DFT results

## CuAu-ordered GaP0.5As0.5, +1% strain applied along the [001] axis
DFT (PBEsol) results
min. optical phonon freq. at Γ (imag. as negative): 85.43 cm⁻¹

## 2H-niobium(IV) sulfide
DFT (PBE) results
DOS near E_F (about ±0.2 eV): 0.867 states/eV per atom